Calculated properties

Calculations on C$_{2}$Pb$_{3}$Si$_{3}$ (P3m1) with DFT (PBEsol) yield a calculated density of 8.075 g/cm^3, a mean nearest-neighbor separation of 2.249 Å, a lattice parameter a of 3.170 Å, a unit-cell parameter c of 17.25 Å and an average distance from the Pb site to the atoms in its nearest-neighbour shell of 3.007 Å.
With DFT (PBEsol), we obtain for AlBP$_{2}$ (P$\bar{4}$m2) a V/N of 15.7 A^3/atom.